Calculated properties

transition-state theory on r2SCAN+rVV10 gives the reaction O-H* + Ru(C6H6)(chd) → O-Ru(C6H6)(chd·H)* (Ru(C6H6)(chd) = (benzene)(1,3-cyclohexadiene)ruthenium) on a-HfO$_{2}$ with a surface OH coverage of 6.7 per nm² (1.19 nm² slab cell, gas phase at 10 Pa) (remark: this method missed its lab check on sticking probabilities; a lower path may exist; one patch of a glass that a learned potential made; the product can fall back, so it assumes a further step that takes 1 s) a log10(r$_{net}$ / s⁻¹) per site at 150 °C, competing reactions neglected of -7.9, a log10(r$_{net}$ / s⁻¹) per site at 250 °C, competing reactions neglected of -9.1, a log10(r$_{net}$ / s⁻¹) per site at 350 °C, competing reactions neglected of -10.0 and a log10(r$_{net}$ / s⁻¹) per site at 450 °C, competing reactions neglected of -10.7.
transition-state theory on r2SCAN+rVV10 gives the reaction Mo(MeCp)(CO)2(NO) → Mo(MeCp)(CO)(NO)* + CO (Mo(MeCp)(CO)2(NO) = dicarbonyl(methylcyclopentadienyl)(nitrosyl)molybdenum) on β-Si$_{3}$N$_{4}$(0001) with mixed OH/NH termination (6.0 and 6.0 groups per nm², respectively) (1.50 nm² slab cell, gas phase at 10 Pa) (remark: this method missed its lab check on sticking probabilities; a lower path may exist; the slab has a lower form; with estimated vibrations) a log10(r$_{net}$ / s⁻¹) per site at 150 °C, competing reactions neglected of -11.5, a log10(r$_{net}$ / s⁻¹) per site at 250 °C, competing reactions neglected of -9.6, a log10(r$_{net}$ / s⁻¹) per site at 350 °C, competing reactions neglected of -8.2 and a log10(r$_{net}$ / s⁻¹) per site at 450 °C, competing reactions neglected of -7.2.
transition-state theory on rev-vdW-DF2//r2SCAN+rVV10 predicts that the reaction Ru(tmm)(CO)3 → C7H5O3Ru* + H* (by C-H scission; Ru(tmm)(CO)3 = tricarbonyl(trimethylenemethane)ruthenium) at a full inhibitor layer of pentanenitrile (bound by BuCN → C5H8N* + ½ H2; 2.5 per nm²), less one molecule per cell, on bare Ru(0001) (1.57 nm² cell, gas at 10 Pa) (remark: not checked against measurements; assumes that the H is carried off; with estimated vibrations) has a log10(r$_{net}$ / s⁻¹) per site at 150 °C, competing reactions neglected of 4.2, a log10(r$_{net}$ / s⁻¹) per site at 250 °C, competing reactions neglected of 4.2 and a log10(r$_{net}$ / s⁻¹) per site at 350 °C, competing reactions neglected of 4.1.
transition-state theory on ωB97M-V//r2SCAN+rVV10 gives the reaction O-H* + Hf(NMe2)4 → O-Hf(NMe2)3* + HNMe2 (Hf(NMe2)4 = tetrakis(dimethylamido)hafnium) at a full inhibitor layer of tris(dimethylamino)(methyl)silane (bound by SiMe(NMe2)3 + H* → SiC5H15N2* + C2H7N; 1.4 per nm²), less one molecule per cell, on a-SiO$_{2}$ with a surface OH coverage of 4.1 per nm² (1.45 nm² slab cell, gas phase at 10 Pa) (remark: not checked against measurements; an upper limit; one patch of a glass that a learned potential made; other bonds change too; the slab has a lower form; with estimated vibrations) a log10(r$_{net}$ / s⁻¹) per site at 150 °C, competing reactions neglected of 4.1, a log10(r$_{net}$ / s⁻¹) per site at 250 °C, competing reactions neglected of 4.1 and a log10(r$_{net}$ / s⁻¹) per site at 350 °C, competing reactions neglected of 4.0.